O4TaV (space group F222, no. 22) by DFT (PBEsol) → net spin moment 0.3 μB per atom